First-principles data

formula	symmetry	system	theory	substitution energy E_sub [eV]
HfIrCuAl	F-43m, No. 216	vanadium-on-Hf substitution, 1 in 8	DFT (PBEsol)	0.89